DFT results

S1 Ta6 Te3 (Amm2, #38) by SevenNet-l3i5 (machine-learned potential) (remark: doubtful: it includes the strain energy of another functional's geometry) → E_mix (ref. Ta3Te2 and Ta3S2, both I4/mmm) -2.834 meV atom⁻¹